Computed values

* an N dangling bond (backed by two Si) near the interface of SiO2 on Si3N4 (model 2), 5.1 Å into the amorphous Si3N4 from interface 1: HSE06 (remark: one site in one model; shallow levels aren't counted) equilibrium charge state for EF = E_VBM of a-Si3N4 1 e, q(EF = E_CBM), a-Si3N4 -1 e